Simulation summary

DD-PBE0 on HSE06 geometries run on A-La2O3, copper atom occupying a lanthanum lattice site (Cu_La), charge -1, spin 1/2, about Cs symmetry, nucleus: Cu with 4 O at 1.93 to 2.12 Å and 2 La at 3.20 Å, part of the defect and with the most spin (remark: transition-metal guests' couplings missed their lab check; much of the isotropic part may be the PAW potential's error; the orbital term is left out, and may be large) finished: isotropic ⁶³Cu hyperfine coupling a = -288 MHz
DD-PBE0 on HSE06 geometries run on monoclinic HfO2 (P21/c), nitrogen atom occupying an oxygen lattice site complexed with an interstitial copper atom (N_O–Cu_i), charge +1, spin 1/2, on the O site with 3 Hf at a mean 2.08 Å, about C1 symmetry, nucleus: Cu with 1 N at 1.90 Å, 3 O at 1.94 to 1.95 Å and 2 Hf at 2.52 to 2.54 Å, part of the defect and with the most spin (remark: transition-metal guests' couplings missed their lab check; much of the isotropic part may be the PAW potential's error; the orbital term is left out, and may be large) finished: isotropic ⁶³Cu hyperfine coupling a = -228 MHz